First-principles data

## amorphous mixed oxide of indium, gallium and zinc in the atomic proportions 10:1:1, In atom (neighbours O at 2.09, 2.12, 2.15, 2.23 and 2.34 Å; H at 1.86 Å; nearest metal In at 3.19 Å; 1.86 Å from the defect) at interstitial H (charge -1; as H on metal; nearest metals In at 1.9 Å, In at 2.2 Å, In at 2.5 Å, In at 3.4 Å and In at 3.6 Å)
LAK ΔSCF on r2SCAN geometries results
remark: not checked against measurements; a learned potential made the glass; usually not the lowest form at this charge; includes a lasting rearrangement of the glass; without the cell's charged background, about 0.2 eV higher per unit of positive charge
In 3d BE shift vs. mean In BE of the defect-free film: -0.62 eV

## a 3-atom Rh cluster on monolayer 1T-PtSe2, lowest form found, unreacted with the surface
DFT-PBEsol results
remark: the same calculation in r2SCAN+rVV10 missed its lab check; rests on an intact structure that is metastable against reacting with the surface; the flat form isn't level
−E_form per atom of the adsorbed cluster, relative to isolated adatoms (positive = stable): 0.42 eV
E/atom above the bulk metal: 2.39 eV
binding energy per atom relative to free atoms (positive = bound): 4.28 eV

## neutral Cs atom interacting with a neutral W atom in vacuum, lowest electronic state found, spin-unrestricted
scalar-relativistic r2SCAN results
twice the total spin projection (2S_z) at 2.6 Å: 5
twice the total spin projection (2S_z) at 2.8 Å: 5

## RuAl [Pm-3m], V_Ru–P complex, P next to 7 Ru and 4 Al, one Al atom moved from its own site to a site of Ru, including the vacancy's formation, P taken from P2 gas, removed Ru referred to the pure element
r2SCAN+rVV10 on rescaled r2SCAN geometries results
remark: not checked against measurements
solution energy without ZPE correction: -1.38 eV
energy of solution corrected for zero-point vibrations using r2SCAN frequencies: -1.36 eV

## amorphous In-Ga-O with In:Ga = 3:1, O atom (bonded to 4 In; 3.58 Å from the defect) at interstitial H (charge -1; as a hydroxyl; nearest metals In at 2.5 Å, In at 2.5 Å, In at 2.8 Å, In at 3.0 Å and In at 3.1 Å)
LAK on r2SCAN geometries results
remark: such values missed their lab check; a learned potential made the glass; it may ionize in a larger cell; metals trap two of the electrons, and in HSE06 such forms are almost never as stable as charge +1; includes a lasting rearrangement of the glass
¹⁷O quadrupolar coupling constant C_Q: 2.89 MHz

## a-HfO2 (6.7 OH/nm²), reaction O-H* + HfCp(NMe2)3 → O-Hf(C5H5)(NMe2)2* + HNMe2 (HfCp(NMe2)3 = (cyclopentadienyl)tris(dimethylamido)hafnium) at a full inhibitor layer of butylamine (bound by BuNH2 + OH* → C4H10N* + H2O; 4.2 per nm²), 1.19 nm² cell
optB88-vdW//r2SCAN+rVV10 results
remark: not checked against measurements; a spectator ligand has slipped on or left its metal; a surface atom is drawn up, over an unknown barrier; one patch of a glass that a learned potential made
final-state energy with products adsorbed, relative to reactants at infinite separation: 1.73 eV

## TiCl4(ads) on surface-fluorinated α-phase Al2O3(0001) with 15.3 bridging F per 100 Å², coverage 0.73 per nm², intact
r2SCAN+rVV10 results
shortest non-bonded adsorbate Cl to surface F distance: 3.24 angstrom
largest Ti-Cl bond length change, adsorbed minus free molecule: 0.001 angstrom

## gaseous CoClBr2⁺, quartet, rearranged, cation of: dibromochlorocobalt
ωB97X-D3(BJ) results
harm. freq. (mode 2/6, ascending): 69 cm⁻¹
harm. freq. (mode 3/6, ascending): 111 cm⁻¹
harm. freq. (mode 4/6, ascending): 165 cm⁻¹
harm. freq. (mode 5/6, ascending): 339 cm⁻¹
harm. freq. (mode 6/6, ascending): 494 cm⁻¹

## non-polar orthorhombic (Pbcn) HfO2 with Al on 12.5% of the cation sites, Ti on 6.25% of the cation sites and compensating vacancies on 3.12% of the O sites, stress-free, one quasi-random Hf26Al4Ti2O62 cell
r2SCAN+rVV10 results
ECN(O): 2.8
mean bond length at O sites: 2.034 angstrom

## InGaZnO4 [P2/m], N_O-Zn_Ga complex, Ga and Zn ordered in rows, charge +1, spin 1/2, on the O site with 2 Ga and 2 Zn at a mean 1.99 Å, about Cs symmetry, nucleus: Zn with 4 O at 1.98 to 2.20 Å and 1 N at 2.20 Å, 2.2 Å from the atom with the most spin, mean of 2 alike
hybrid DFT (HSE06) results
remark: this charge is never the stable one
quadrupole coupling constant of ⁶⁷Zn: 20.4 MHz
η: 0.43
atomic spin population (Voronoi partitioning): 0.030 electrons
N_s↑ − N_s↓ in the atom's PAW sphere: 0.003 electrons
net p-electron spin within the atom's projector augmented-wave sphere: 0.010 electrons
d-orbital spin population in the atom's PAW sphere: 0.013 electrons

## the reaction 3/10 Mo3Si(s) + MoCl5(g) → 19/10 MoCl2(s) + 3/10 SiCl4(g)
RPBE//rev-vdW-DF2 results
remark: this method missed its lab check, putting depositions too far uphill
reaction energy (electronic): -1.66 eV
ΔG_rxn (200 °C, each gas at 1 bar): -0.74 eV
ΔG_rxn (300 °C, each gas at 1 bar): -0.56 eV
ΔG_rxn (400 °C, each gas at 1 bar): -0.38 eV

## amorphous In-Ga-Zn oxide (In:Ga:Zn = 1:3:6), O atom (neighbours Ga at 1.92 Å (which has 4 O), Zn at 2.02 Å (4 O), Zn at 2.02 Å (4 O), Zn at 2.11 Å (4 O); 2.99 Å from the defect) at interstitial H (charge -1; as H on metal; nearest metals Zn at 1.6 Å, Zn at 1.7 Å, Ga at 2.3 Å, Zn at 2.9 Å and Zn at 3.0 Å)
DFT (r2SCAN) results
remark: not checked against measurements; a learned potential made the glass; usually not the lowest form at this charge; without the cell's charged background, about 0.2 eV higher per unit of positive charge; with the core hole its sign may differ
initial-state O 1s core-level shift (CLS) from the mean O binding energy in the defect-free film: 0.40 eV
initial-state oxygen 1s core-electron binding energy minus that of the same atom without the defect: 0.24 eV

## 4H-SiC, Al_Si-Va_C complex, 4H polytype, charge 0, spin 1/2, on the hexagonal site of C and the quasi-cubic site of Si, about Cs symmetry, nucleus: Si with 4 C at 1.88 Å, 3.01 Å from the atom with the most spin
PBEsol on HSE06 geometries results
remark: the isotropic part lacks core polarization
²⁹Si a_iso: -25.3 MHz
²⁹Si dipolar hyperfine coupling T (A∥ = a_iso + 2T): -2.38 MHz

## HfZrO4 [Pc], Al_i migration, an ordered alloy, path: the lowest for long-range travel along one line, charge +3
DFT (r2SCAN) results
remark: a rival form or path lies close; not checked against measurements
minimum eigenvalue of ΔP_ij = P_ij(saddle) − ⟨P_ij(ground state)⟩, averaged over orientations, P being the elastic dipole tensor (positive for expansion): -15.0 eV
middle principal value of the elastic dipole difference between the transition state and the orientational average of the ground state, positive for expansion: -6.0 eV
max. principal value of the migration dipole tensor, transition state minus orientational average of the ground state (> 0 for expansion): 8.6 eV

## amorphous In-Ga oxide (In:Ga = 1:1), O atom (bonded to 2 In and 1 Ga; 3.49 Å from the defect) at interstitial H (charge -1; as H on metal; nearest metals Ga at 1.7 Å, Ga at 2.2 Å, In at 2.3 Å, In at 2.9 Å and Ga at 3.1 Å)
HSE06 on r2SCAN geometries results
remark: such values missed their lab check; a learned potential made the glass; usually not the lowest form at this charge; includes a lasting rearrangement of the glass
¹⁷O quadrupolar coupling constant C_Q: 4.35 MHz

## lutetium-doped GaN, hexagonal BN-like polymorph with planarity enforced, 8.33% cation-site doping, clamped to the wurtzite phase's (0001) plane at 0% biaxial strain, one quasi-random Ga44Lu4N48 cell
HSE06 on r2SCAN+rVV10 geometries results
remark: not checked against measurements
highest occupied eigenvalue with the wurtzite film's set to zero (anion alignment): 0.37 eV
lowest unoccupied eigenvalue with the wurtzite film's set to zero (anion alignment): 0.20 eV

## amorphous mixed oxide of indium, gallium and zinc in the atomic proportions 3:2:1, In atom (with a share of the trapped electrons; neighbours O at 2.10, 2.25, 2.33 and 2.40 Å; nearest metal In at 2.82 Å; 2.94 Å from the defect) at interstitial H (charge -1; as a hydroxyl; nearest metals In at 2.6 Å, In at 2.7 Å, In at 2.9 Å, In at 2.9 Å and Ga at 3.2 Å)
LAK on r2SCAN geometries results
remark: such values missed their lab check, which had only other elements; a learned potential made the glass; it may ionize in a larger cell; metals trap two of the electrons, and in HSE06 such forms are almost never as stable as charge +1
C_Q(¹¹⁵In): -298 MHz
quadrupole asymmetry parameter η: 0.48

## hydroxylated monoclinic ZrO2(-111), with 4.5 bridging OH per nm², reaction C4H9S* → C4H8 + S* + H* at a full inhibitor layer of butanethiol (bound by BuSH + OH* → C4H9S* + H2O; 3.0 per nm²), 1.33 nm² cell
transition-state theory on r2SCAN+rVV10 results
remark: this method missed its lab check on layers' densities and losses; with estimated vibrations
log10 of the forward pre-exponential factor (in s⁻¹) at 250 °C: 13.2
common logarithm of the forward-reaction rate coefficient in s⁻¹ at 250 °C: -7.7

## AlN (wurtzite), Sc content 41.7% of cation sites, (0001) film at +2% biaxial strain, one quasi-random Al28Sc20N48 cell, lowest unconstrained path found for polarization reversal in 48 formula units
DFT-PBEsol results
remark: not checked against measurements
polarisation switching barrier: 23.9 meV per formula unit

## Al0.75Sc0.25N in the zinc blende structure with beryllium occupying 4.17% of the cation sites and oxygen 4.17% of the anion sites, stress-free, one quasi-random Al34Sc12Be2N46O2 cell
DFT-PBEsol results
remark: not checked against measurements
a-axis lattice constant: 4.481 angstrom

## Mo(110) + 7.2 F/nm² (adsorbed on the bare surface), reaction 1/2 F2(g) → F(surface), 0.84 nm² cell
RPBE//r2SCAN+rVV10 results
remark: r2SCAN+rVV10 missed its lab check
ΔE_r averaged over coverage from 0 to this value: -3.69 eV
ΔE_r averaged over the coverage interval starting at 4.8 nm⁻² and ending at this coverage: -3.72 eV

## gas-phase reaction between WOF4 and BH3 yielding the addition product WH(BH2O)F4
ωB97M-V//ωB97X-D3(BJ) results
remark: not checked against measurements
298 K enthalpy of the transition structure for elementary step 1 of 2 on the singlet PES relative to infinitely separated reactants: 1.1 kJ/mol

## clean W(110), reaction Mo(NMe2)4 → Mo(NMe2)3* + NMe2* (Mo(NMe2)4 = tetrakis(dimethylamido)molybdenum) at a full inhibitor layer of acetylacetone (enol) (bound by Hacac → C5H7O2* + ½ H2; 2.7 per nm²), 1.48 nm² cell
rev-vdW-DF2//r2SCAN+rVV10 results
remark: not checked against measurements; a structure isn't fully relaxed; from a constrained structure, not a true saddle; its electronic state is in doubt; the inhibitors move aside, over an unknown barrier
E_TS − E(separated reactants): 5.21 eV
activation barrier from the adsorbed state: 5.86 eV
increase in TS energy caused by the inhibitor, relative to the uninhibited surface, each at its best site: 9.45 eV

## reaction Ni(dmap)* → Ni* + dmap* on Ni-terminated δ-Ni2Si(100) (axes b < a < c), dmap: 1-dimethylamino-2-propoxide
optB88-vdW//rev-vdW-DF2 results
remark: the same calculation in rev-vdW-DF2 missed its lab check
forward barrier E_a,fwd, referenced to the adsorbed reactant: 1.34 eV

## (001)-oriented anatase TiO2 after surface hydroxylation (4.7 × 10¹⁴ terminal OH groups/cm²), C atom (in C2H6In; bonded to 3 H and In; one of 2 alike) of the adsorbed product of the step O-H* + InMe3 → O-InMe2* + CH4, coverage 0.78 per nm²
r2SCAN on r2SCAN+rVV10 geometries results
remark: the real surface's full reconstruction is left out; the product may have lower forms
net Bader charge of the carbon atom in the ground state: -0.26 e
QTAIM charge of C in the presence of the core hole, including the hole's charge: -1.21 e
Bader electrons gained by the adsorbate upon core-hole creation (overestimates the charge transfer): 0.13

## bare Co(0001), reaction [C5H14NSi]* + MoO2Cl2 → Cl* + [C5H14NSi]MoO2Cl* at a full inhibitor layer of (dimethylamino)trimethylsilane (bound by SiMe3(NMe2) → SiC5H14N* + ½ H2; 2.0 per nm²), 1.47 nm² cell
rev-vdW-DF2//r2SCAN+rVV10 results
remark: not checked against measurements; other bonds change too
final-state energy with products adsorbed, relative to reactants at infinite separation: -2.94 eV

## (2×1)-reconstructed Si(100) surface with each dimer atom capped by a single F, etch step (*Si)2(*SiF)SnF + HF(g) → (*Si)2SnF2 + *SiHF (HF breaking the Sn-Si dimer bond; Sn in place of the reacting Si atom), 1.18 nm² cell
transition-state theory on r2SCAN+rVV10 results
remark: this method missed its lab check on barriers
decadic logarithm of the barrier-crossing frequency per vacant site in s⁻¹ from the gas at 1 Torr and 25 °C: -9.4
decadic logarithm of the barrier-crossing frequency per vacant site in s⁻¹ from the gas at 1 Torr and 250 °C: -4.2
decadic logarithm of the barrier-crossing frequency per vacant site in s⁻¹ from the gas at 1 Torr and 600 °C: -1.3
common logarithm of the rate coefficient in s⁻¹ for crossing the barrier from the adsorbed state at 25 °C: -5.3
common logarithm of the rate coefficient in s⁻¹ for crossing the barrier from the adsorbed state at 250 °C: 2.3
common logarithm of the rate coefficient in s⁻¹ for crossing the barrier from the adsorbed state at 600 °C: 6.3

## amorphous Ga2O3, Ga atom (bonded to 5 O; 3.61 Å from the defect) at interstitial H (charge -1; as H on metal; nearest metals Ga at 1.7 Å, Ga at 1.8 Å, Ga at 2.6 Å, Ga at 3.2 Å and Ga at 3.4 Å)
DFT (r2SCAN) results
remark: not checked against measurements; a learned potential made the glass; usually not the lowest form at this charge; without the cell's charged background, about 0.2 eV higher per unit of positive charge; with the core hole its sign may differ
initial-state Ga 1s core-level shift (CLS) from the mean Ga binding energy in the defect-free film: -0.71 eV
initial-state gallium 1s core-electron binding energy minus that of the same atom without the defect: -0.24 eV

## clean (100)-oriented TiN surface, surface Ti atom (bonded to 5 N, and to N of the adsorbate; 0.1 Å below the adsorbate-free surface's top heavy atom) beside intact adsorbed trisilylamine, coverage 0.86 per nm²
PBEsol ΔSCF on r2SCAN+rVV10 geometries results
remark: its lab check passed, but had no case like this; its calibration, in a metal, may not carry over; at best metastable, as a reacted form is lower
Ti 2p3/2 binding energy (referenced to the Fermi level, calibrated to one measured line): 454.67 eV

## amorphous mixed oxide of indium, gallium and zinc in the atomic proportions 1:3:2, O atom (neighbours Zn at 1.83 Å (which has 3 O), Ga at 1.85 Å (4 O), In at 2.30 Å (5 O); 2.68 Å from the defect) at an O vacancy (charge +1; the missing O was bonded to 2 In and 2 Zn; nearest metals In at 1.9 Å, In at 2.3 Å, Zn at 2.3 Å, Zn at 2.4 Å and Zn at 3.4 Å)
DFT (r2SCAN) results
remark: a learned potential made the glass; this form is never the stable one in HSE06
N_s↑ − N_s↓ in the atom's PAW sphere: 0.013 electrons
α minus β p-electron population in the atom's PAW sphere: 0.033 electrons

## gas-phase dissociation YEtCl2⁺ → YCl2 + C2H5⁺
ωB97M-V//ωB97X-D3(BJ) results
remark: not checked against measurements
D(0 K): 2.77 eV

## the gas-phase reaction SiH3OH → SiHOH + H2
transition-state theory on PBE0-D3(BJ) with Lindemann falloff results
remark: the same calculation in ωB97M-V missed its lab check on main-group rates
log10 of the first-order rate constant in s⁻¹ at 300 °C under 100 Pa of N2: -10.1